Computed values

diamond cubic elemental silicon (space group #227), cadmium on a lattice site, charge +1, spin 3/2, about Td symmetry, nucleus: Si with 4 Si at 2.35 Å, 7.72 Å from the atom with the most spin, mean of 12 alike / r2SCAN on HSE06 geometries / net spin on the atom (in its Voronoi cell): 0.016 electrons